At the DFT-r2SCAN level, MgGeN2 (No. 122) (remark: signs depend on the cell's orientation) shows an electronic contribution to the Pockels coefficient r63 of -0.74 pm/V and an electronic contribution to the Pockels coefficient r41 of -0.69 pm/V.

According to DFT-r2SCAN, SnBi12O20 (No. 197) (remark: signs depend on the cell's orientation) has an electronic contribution to the Pockels coefficient r41 of 0.38 pm/V.